* ordered AuTe0.5S0.5 [#31]: r2SCAN+D4 magnetic moment 0.0 μB/atom
* C2F3KO3 [#8]: PBE0 magnetic moment 0.0 μB/atom
* Fe2Cr3O8 [P4332]: r2SCAN+U (remark: the magnetic order is undecided) magnetic moment 0.2 μB/atom
* Mo2O12Y5 [#12]: r²SCAN magnetic moment 0.0 μB/atom
* half-Heusler LiMgSb: HSEsol magnetic moment 0.0 μB/atom
* Li2AgAs [P63mc]: r²SCAN magnetic moment 0.0 μB/atom
* B8NpPu [#65]: r²SCAN magnetic moment 0.0 μB/atom
* O5PbRa3 [#130]: r²SCAN magnetic moment 0.0 μB/atom